Simulation summary

compound & system & theory & remark & result \\
\hline
SiBr$_2$(CH$_3$)$_2$* → SiBr(CH$_3$)$_2$* + Br* on Mo(110) & - & RPBE//rev-vdW-DF2 & not checked against measurements & Δ$_r$E for separately adsorbed species 0.18 eV \\
Cu(111) (clean surface) & reaction Ru(EtCp)2 → C14H17Ru* + H* (by C-H scission; Ru(EtCp)2 = bis(ethylcyclopentadienyl)ruthenium) at a full inhibitor layer of HCOOH (bound by HCOOH → CHO2* + ½ H2; 6.7 per nm²), less one molecule per cell,, supercell area of 1.48 nm² & r2SCAN+rVV10 & not checked against measurements & E(adsorbed products) − E(separated reactants) 0.40 eV \\
the reaction Ta(CH3O)3N* + H* → Ta(CH3O)2N* + CH3OH* on N-terminated ε-TaN(10-11) & - & r2SCAN+rVV10//rev-vdW-DF2 & this method puts whole depositions too far uphill & Δ$_r$E for separately adsorbed species 1.09 eV \\
a-HfO$_2$ with an OH site density of 6.7 sites/nm² & reaction BuNH2 → C4H10N* + H* (by N-H scission; BuNH2 = butylamine), supercell area of 1.19 nm² & r2SCAN+rVV10 & not checked against measurements; one patch of a glass that a learned potential made & E(adsorbed products) − E(separated reactants) -0.37 eV \\
F/SiO$_2$(0001) (α-quartz, F coverage 9.7 nm⁻²) & etch step (*O)SiF3 + HF(g) + HF(g) → *OH + HF(g) + SiF4(g) (HF breaking the last Si-O back bond, with a second HF as the proton's relay; once the site has reacted with 1 HF), in-plane cell area of 1.44 nm² & r2SCAN+rVV10 & not checked against measurements & energy of the separated products relative to the separated reactants -0.09 eV; ΔE (separated reactants → adsorbed products) -1.06 eV; energy cost of releasing both volatile products from the surface into the gas phase 0.97 eV \\
step in which adsorbed CH$_2$CHCHCH$_2$ and adsorbed O react to give adsorbed CH$_2$CHCHCH and adsorbed OH on Ru(0001) & - & optB88-vdW//rev-vdW-DF2 & not checked against measurements & Δ$_r$E for separately adsorbed species 0.43 eV \\
CH$_3$C(C)CH$_2$* → CH$_3$C(C)CH* + H* on Ir(111) & - & rev-vdW-DF2 & not checked against measurements & Δ$_r$E for separately adsorbed species 0.07 eV \\
the reaction Ir(cyclo[CH2CH2CHCHCH2CHCHCH])* → Ir* + cyclo[CH2CH2CHCHCH2CHCHCH]* on Al/Ir-terminated IrAl(110) & - & rev-vdW-DF2 & this method puts whole depositions too far uphill & Δ$_r$E for separately adsorbed species 1.15 eV \\
amorphous sp² network of BN & reaction B-N + H2 → B-H + H-N of one molecule with one B-N bond, minimum from a search over such bonds & rev-vdW-DF2 on r2SCAN+rVV10 geometries & the same calculation in r2SCAN+rVV10 missed its lab check on reaction energies; the glass is a bond-switching model & E(product) − E(empty glass) − E(free molecule) -2.36 eV \\
the reaction BHBr2* → BHBr* + Br* on W(110) & - & r2SCAN+rVV10//rev-vdW-DF2 & not checked against measurements & Δ$_r$E for separately adsorbed species -1.25 eV \\
a-TiO$_2$ with an OH site density of 4.1 sites/nm² & reaction O-H* + Ru(EtCp)2 → O-Ru(EtCp)* + EtCpH (Ru(EtCp)2 = bis(ethylcyclopentadienyl)ruthenium) at a full inhibitor layer of aniline (bound by aniline + OH* → C6H6N* + H2O; 2.7 per nm²), less one molecule per cell,, supercell area of 1.46 nm² & r2SCAN+rVV10 & not checked against measurements; one patch of a glass that a learned potential made; the separated products may be too high & energy of the separated products relative to the separated reactants 0.65 eV \\
Si(001)-(2×1):H surface, apart from the reacting sites & reaction Br* + H* → HBr(g) (recombinative desorption) at the two atoms of one dimer (Si-Br and Si-H), surface supercell of 2.36 nm² & rev-vdW-DF2//r2SCAN+rVV10 & not checked against measurements & reaction energy with products at infinite separation 2.89 eV; reaction energy with products still adsorbed 2.55 eV; E$_{des}$ of the gaseous product 0.34 eV \\